Formula & Space group & Method & Volume [Å³ per atom] \\
\hline
CsHgSbSe3 & #36 & LDA & 29.7 \\